Co2MoTi3, slab model of the (101) surface, slab thickness ca. 9 Å, Miller indices {310} in the underlying cubic lattice, Rh substitution at the outermost Co positions | r2SCAN | computed VBM–CBM gap 0.00 eV
BaIr4In6, (001) film, about 10 Å thick (on the ordered crystal's own axes), with Mg for the outermost In | PBEsol | average nearest-neighbour interatomic distance 2.662 Å | vertical height h between the lowest and highest atoms 8.684 Å | nearest-neighbor distance between a substituted site and the rest of the film 2.645 Å
Zn6La2SiGe (Amm2, no. 38) | r2SCAN | formation energy -0.52 eV/atom
GaInSc3N5 (Imm2, no. 44) | HISS | computed VBM–CBM gap 2.79 eV
In2AsSb (P4/nmm, no. 129) | mBEEF (remark: doubtful: it includes the strain energy of another functional's geometry) | formation energy 0.00 eV/atom
Ni3CoZr4 (Pmm2, no. 25), Hf on the Zr site (next to 4 Co and 3 Ni), sublattice concentration 1/16 | MACE-MPA-0 (machine-learned potential) | energy of substitution -0.16 eV
paratellurite (tellurium(IV) oxide) | HSEsol | computed VBM–CBM gap 4.01 eV; vs experiment: optical gap 3.5 eV
CrLa3BeS7 (P6_3, no. 173), neutral S vacancy (site 1 of 3), 24-atom cell, chemical potentials of the pure elements | MACE-MPA-0 (machine-learned potential) (remark: not the ground state) | ΔEf 3.08 eV